Computed values

r2SCAN+rVV10 run on hydrogenated amorphous carbon (a-C:H) with 36% H (modelled as C96H54), reaction C-C + HBr → C-Br + H-C of one molecule with one C-C bond, at one 1.57 Å bond picked as typical, with the attacked C bonded to 1 H and 3 C, and the leaving C to 4 C at angles of 98°, 104° and 121° to the bond, at the transition state (remark: the glass is a bond-switching model; the highest of 2 saddles; the product is barely a minimum) finished: Bader charge of the attacked C = -0.03 e, Bader charge of the leaving C = -0.02 e, Bader charge of the molecule's Br = -0.30 e, Bader charge of the transferred H = 0.04 e